methylated amorphous SiO<sub>2</sub> as a model for SiOCH, with 2.8 Si–CH<sub>3</sub> nm⁻² and 1.4 OH nm⁻², reaction O-H* + RuCpEt(CO)2 → O-Ru(C5H5)(CO)2* + C2H6 (RuCpEt(CO)2 = dicarbonyl(cyclopentadienyl)(ethyl)ruthenium) at a full inhibitor layer of (dimethylamino)trimethylsilane (bound by SiMe3(NMe2) + H* → SiC3H9* + C2H7N; 0.7 per nm²), 1.45 nm² cell / optB88-vdW//r2SCAN+rVV10 (remark: not checked against measurements; a higher saddle may lie on the way; an unconfirmed saddle; one patch of a glass that a learned potential made; the slab may have a lower form) / energy of the transition state with respect to the separated reactants: 1.93 eV / energy barrier with respect to the adsorbed state: 2.77 eV / transition-state energy difference between the inhibited and uninhibited surfaces (inhibited − uninhibited, each at its best site): 1.35 eV